rev-vdW-DF2 on r2SCAN+rVV10 geometries run on amorphous-phase CaMgSi2O6, reaction Si-O + NH3 → Si-NH2 + H-O of one molecule with one Si-O bond, local geometry of one site picked for a low-energy final state: 1.65 Å bond from the attacked Si (4 O ligands) to the leaving O (bound to 1 Si and 2 Mg, angles to the bond 113° and 125°) (remark: barely checked against measurements; a learned potential made the glass; other bonds change too; probably about 0.2 eV too low, to judge by coupled cluster on molecules; the search is unsure in glasses with a metal; includes the molecule's move from another atom, where it may react more easily) finished: barrier height from the molecule's lowest-energy configuration adjacent to the bond = 2.17 eV
r2SCAN+rVV10 run on amorphous HfO2 with 6.7 F/nm², etch step *HfF4 + HCl(g) → *HfF4-Cl + H (on 1 O), where Cl is shared with Hf (HCl splitting its H-Cl bond), Hf site with initial d(Hf–O) = 1.96, 2.03, 2.03 Å and d(Hf–F) = 2.16, 2.18, 2.25, 2.43 Å, 1.19 nm² supercell (remark: not checked against measurements; a barrierless path may exist; a higher saddle may lie on the way; one patch of a glass that a learned potential made; one site of one small amorphous model; the saddle covers only a later part of the step; the saddle may be that of another motion; the surface is metastable, as it has a lower form) finished: reaction barrier with respect to the path's starting point = 0.44 eV, TS energy relative to separated reactants = -0.62 eV
HSE06-D3(BJ)//r2SCAN+rVV10 run on dimerized Si(100)-(2×1) with one terminal Si-Cl bond per dimer atom, etch step Cl2(g) → Cl (on a further Si) + Cl (on a further Si and its neighbour Si), with the surface's Si-Si parted (the first reaction of Cl2 near the C-Si dimer bond of (*Si)2(*SiCl)CCl; C in place of the reacting Si atom), supercell cross-section 1.18 nm² (remark: r2SCAN+rVV10 missed its lab check on barriers; a higher saddle may lie on the way; a lower path may exist; another bond may react more easily) finished: E_act (adsorbed reactants → TS) = 0.75 eV, barrier height relative to the separated reactants = 0.56 eV, reverse activation energy = 1.92 eV, largest energy rise from any state to a later one on the reaction profile (overall barrier) = 0.75 eV
HSE06-D3(BJ)//r2SCAN+rVV10 with a ωB97M-V cluster correction run on α-cristobalite SiO2(101) with 4.9 single silanols per nm², reaction O-SiH2(NEt2)* + N2H4 → O-SiH2(NHNH2)* + HNEt2 (co-reactant's ligand exchange; following O-H* + SiH2(NEt2)2 → O-SiH2(NEt2)* + HNEt2; the grafted Si is bonded to one O of the surface), 1.63 nm² cell (remark: r2SCAN+rVV10 missed its lab check on barriers; a higher saddle may lie on the way) finished: E_act (adsorbed reactants → TS) = 0.90 eV, ETS relative to the separated reactants = 0.03 eV, overall ΔE‡ including the desorption step (greatest rise from any state to any that follows it) = 1.00 eV
ωB97M-V//r2SCAN+rVV10 run on (0001) surface of AlN, hydrogen-terminated away from the reaction site, reaction GaCl(g) + NH2* → NH(GaHCl)* (insertion in a surface bond) at a surface Al atom, fractional H surface coverage 0.75, Al-H at a neighbouring site, slab supercell with 1.00 nm² surface area per side (remark: not checked against measurements; a lower path may exist; the surface rearranged as it relaxed) finished: barrier height referenced to the adsorbed state = 2.84 eV, transition state energy with respect to the isolated reactants = 0.67 eV
RPBE//r2SCAN+rVV10 run on HfF4(100), ligand transfer F* + Sn(CH3)4 → CH3* + SnF(CH3)3, which hands CH3 to a top Hf atom (originally bonded to 6 F), 1.52 nm^2 surface supercell (remark: r2SCAN+rVV10 missed its lab check on barriers) finished: E(TS) − E(adsorbed state) = 0.57 eV, TS energy relative to separated reactants = 1.22 eV, reverse activation energy from the adsorbed products = 0.38 eV
HSE06-D3(BJ)//r2SCAN+rVV10 run on clean Ge(111)-2×2 with adatoms, reaction GeH3Cl(g) → GeH3* + Cl* (dissociative adsorption; GeH3 goes to the Ge rest atom and Cl to the Ge adatom) at an adatom and the nearest rest atom (bare Ge and bare Ge), 1.66 nm² cell (remark: r2SCAN+rVV10 missed its lab check on barriers) finished: barrier height referenced to the adsorbed state = 0.20 eV, transition state energy with respect to the isolated reactants = -0.32 eV, reverse activation energy = 1.30 eV, maximum uphill energy along the reaction pathway, from any state to any later one = 0.20 eV
rev-vdW-DF2//r2SCAN+rVV10 run on InP(110) (clean surface), reaction Ga(C2H5)3(g) → Ga(C2H5)2* + C2H5* (dissociative adsorption; Ga(C2H5)2 goes to the P atom and C2H5 to the In atom) at two bonded surface atoms (bare In and bare P), slab area 1.47 nm² per cell (remark: r2SCAN+rVV10 missed its lab check on barriers; a higher saddle may lie on the way) finished: E_act (adsorbed reactants → TS) = 0.42 eV, ETS relative to the separated reactants = -0.91 eV, reverse activation energy = 0.42 eV
rev-vdW-DF2//r2SCAN+rVV10 run on clean (111) surface of Al, reaction OMe* → H2C=O* + H* (ligand's decomposition on a metal; following MeOH → OMe* + H), periodic surface cell, 1.10 nm² finished: ΔE‡ = 1.86 eV, reverse activation energy = 1.03 eV
r2SCAN+rVV10 run on clean Si0.5Ge0.5(001)-(2×1) at the in-plane lattice constant of Si (−2.0% strain), reaction AsH3(g) → AsH2* + H* (dissociative adsorption; AsH2 goes to the Si atom and H to the Ge atom) at the two atoms of one dimer (bare Si and bare Ge), periodic surface cell, 2.36 nm² (remark: this method missed its lab check on barriers; one random arrangement of the alloy) finished: barrier height referenced to the adsorbed state = 0.68 eV, transition state energy with respect to the isolated reactants = -0.29 eV, reverse activation energy = 1.70 eV
HSE06-D3(BJ)//r2SCAN+rVV10 run on β-Si3N4(0001) (NH2: 6.0/nm², NH: 6.0/nm²), reaction N-SiHCl2* + NH2 → N-SiCl2* + NH3 (hydrogen abstraction by a radical; following N-H* + SiHCl3 → N-SiHCl2* + HCl; the grafted Si is bonded to one NH of the surface), slab area 1.50 nm² per cell (remark: not checked against measurements) finished: E_act (adsorbed reactants → TS) = 0.10 eV, ETS relative to the separated reactants = -0.13 eV, reverse activation energy relative to the adsorbed products = 1.04 eV, overall ΔE‡ including the desorption step (greatest rise from any state to any that follows it) = 0.25 eV
RPBE//r2SCAN+rVV10 run on clean (111) surface of Pt, reaction ZnEt* → Zn* + Et* (further dissociation; following ZnEt2 → ZnEt* + Et*; the grafted Zn is bonded to three Pt of the surface), periodic surface cell, 1.07 nm² (remark: not checked against measurements; its electronic state is in doubt) finished: ΔE‡ = 1.05 eV, reverse activation energy = 0.70 eV
RPBE//r2SCAN+rVV10 run on otherwise clean AlSb(110), reaction CH3* + H* → CH4(g) (recombinative desorption) at two bonded surface atoms (Al-CH3 and Sb-H), 1.61 nm² cell (remark: r2SCAN+rVV10 missed its lab check on barriers) finished: ΔE‡ = 1.17 eV, reverse activation energy from the adsorbed products = 1.60 eV
rev-vdW-DF2//r2SCAN+rVV10 run on otherwise H-covered diamond(111), reaction PH2* → PH* + H* (decomposition of an adsorbed fragment; the group's H moves to a surface C atom that is two bonds from its site) at two neighbouring top atoms (C-PH2 and bare C), 0.88 nm² cell (remark: r2SCAN+rVV10 missed its lab check on barriers) finished: reaction barrier = 0.21 eV, reverse activation energy = 1.02 eV
rev-vdW-DF2//r2SCAN+rVV10 run on LiF(100), ligand transfer F* + HfCl4 → Cl* + HfFCl3, which hands Cl to a top Li atom (originally bonded to 5 F), 1.18 nm^2 surface supercell (remark: r2SCAN+rVV10 missed its lab check on barriers; no saddle was found) finished: E(TS) − E(adsorbed state) = 0.92 eV
rev-vdW-DF2 on r2SCAN+rVV10 geometries run on amorphous-phase ZnSnO3, reaction Zn-O + NH3 → Zn-NH2 + H-O of one molecule with one Zn-O bond, at a representative 2.1 Å Zn–O bond, attacked Zn coordinated by 6 O, leaving O by 3 Zn and 1 Sn at 89°, 107° and 148° to the bond (remark: barely checked against measurements; a learned potential made the glass; other bonds change too; probably about 0.2 eV too low, to judge by coupled cluster on molecules; the search is unsure in glasses with a metal; includes the molecule's move from another atom, where it may react more easily) finished: barrier height from the molecule's lowest-energy configuration adjacent to the bond = 0.54 eV
RPBE//r2SCAN+rVV10 run on 4H-SiC(0001), with one H on each top Si atom, etch step (*C)3Si• + CH2F2(g) → (*C)3SiF + CH2F(g) (the dangling bond taking F from CH2F2), 0.98 nm² cell (remark: r2SCAN+rVV10 missed its lab check on barriers; on the hexagonally stacked one of this polytype's two terraces; semilocal DFT tends to lower or remove radicals' barriers) finished: E_act (adsorbed reactants → TS) = 0.85 eV, barrier height relative to the separated reactants = 0.90 eV, reverse activation energy relative to the adsorbed products = 2.02 eV, effective activation energy Ea,eff (largest rise from any state to any subsequent state, desorption included) = 0.90 eV
rev-vdW-DF2 on r2SCAN+rVV10 geometries run on amorphous-phase Ta3N5, reaction Ta-N + H2S → Ta-SH + H-N of one molecule with one Ta-N bond, for the bond with the lowest-lying transition state identified (remark: barely checked against measurements; a learned potential made the glass; probably about 0.2 eV too low, to judge by coupled cluster on molecules; the search is unsure in glasses with a metal; the molecule may have easier ways to react; the attacked bond doesn't fully break) finished: barrier height from the molecule's lowest-energy configuration adjacent to the bond = 0.35 eV
rev-vdW-DF2 on r2SCAN+rVV10 geometries run on non-crystalline SiC hydrogenated to 42 at.% H (cell formula Si40C44H60), reaction Si-CH3 + HBr → Si-Br + CH4 of one molecule with one Si-CH3 bond, for the bond with the lowest-lying transition state identified (remark: barely checked against measurements; the glass is a bond-switching model; probably about 0.2 eV too low, to judge by coupled cluster on molecules; a higher saddle may lie on the way) finished: barrier height from the molecule's lowest-energy configuration adjacent to the bond = 0.66 eV
rev-vdW-DF2//r2SCAN+rVV10 run on surface-fluorinated monoclinic ZrO2(-111) (F coverage: 18.0 atoms/nm²), ligand transfer F* + SnCl4 → Cl* + SnFCl3, which hands Cl to a top Zr atom (originally bonded to 5 F and 3 O), 1.33 nm^2 surface supercell (remark: r2SCAN+rVV10 missed its lab check on barriers; a higher saddle may lie on the way; the saddle may be that of another motion; the starting site has a lower form; the surface is metastable, as it has a lower form) finished: E(TS) − E(adsorbed state) = 0.79 eV, TS energy relative to separated reactants = 0.39 eV, reverse activation energy from the adsorbed products = 0.05 eV
rev-vdW-DF2//r2SCAN+rVV10 run on α-PdCl2(110), ligand transfer Cl* + Zn(C2H5)2 → C2H5* + ZnCl(C2H5), which hands C2H5 to a top Pd atom (originally bonded to 4 Cl), 1.55 nm² cell (remark: r2SCAN+rVV10 missed its lab check on barriers) finished: E(TS) − E(adsorbed state) = 0.62 eV, TS energy relative to separated reactants = 0.05 eV, reverse activation energy from the adsorbed products = 1.02 eV, Ea,overall (largest rise from any state to a later one, incl. desorption) = 0.73 eV
RPBE//r2SCAN+rVV10 run on otherwise clean Ge(111)-2×2 with adatoms, reaction Cl* + H* → HCl(g) (recombinative desorption) at an adatom and the nearest rest atom (Ge-Cl and Sn-H), 1.66 nm² cell (remark: r2SCAN+rVV10 missed its lab check on barriers) finished: ΔE‡ = 0.97 eV, reverse activation energy from the adsorbed products = 0.43 eV
rev-vdW-DF2//r2SCAN+rVV10 run on (2×2) reconstruction of clean GaAs(111)B, reaction PH2C(CH3)3(g) → PHC(CH3)3* + H* (dissociative adsorption) at two atoms of one trimer (bare As and bare As), periodic surface cell, 1.66 nm² (remark: r2SCAN+rVV10 missed its lab check on barriers) finished: barrier height referenced to the adsorbed state = 2.11 eV, transition state energy with respect to the isolated reactants = 1.70 eV, reverse activation energy = 1.65 eV, maximum uphill energy along the reaction pathway, from any state to any later one = 2.11 eV
r2SCAN+rVV10 run on bare β-Ga2O3(010), etch step SOCl2(g) → Cl (on 2 Ga) + SOCl (on 1 Ga and 1 O) (SOCl2 breaking its S-Cl bond), 1.37 nm² cell (remark: not checked against measurements; the surface is metastable, as it has a lower form) finished: E_act (adsorbed reactants → TS) = 0.02 eV, barrier height relative to the separated reactants = -1.34 eV, reverse activation energy = 1.84 eV